Calculated properties

DFT (r2SCAN) gives Sr2Cu3Sn5 [#72] a V/N of 24 Å^3/atom.
DFT (r2SCAN) predicts that Ca2Ni6SiC [#166] has a V/N of 14 Å^3/atom.
r²SCAN+rVV10 gives W2MoTe2S4 [#156] a V/N of 21 Å^3/atom.
DFT (r2SCAN) predicts that LaAu4InAl2 [#166] has a V/N of 21 Å^3/atom.
DFT (r2SCAN) predicts that Ca5Sn3F [#140] has a V/N of 28 Å^3/atom.
DFT (r2SCAN) predicts that Sr3Pd3Ag [Cmcm] has a V/N of 25 Å^3/atom.
r²SCAN+rVV10 gives Na2InNpCl8 [#2] a V/N of 27 Å^3/atom.
DFT (r2SCAN) predicts that Ca2NiAg [#38] has a V/N of 24 Å^3/atom.